| Crystal | Space group | System | Functional | Frequency below which heat is carried (50%) [cm-1] | Frequency below which heat is carried (90%) [cm-1] |
|---|---|---|---|---|---|
| Ba2VN3 | #64 | T = 600 K | r2SCAN meta-GGA | 60 | 431 |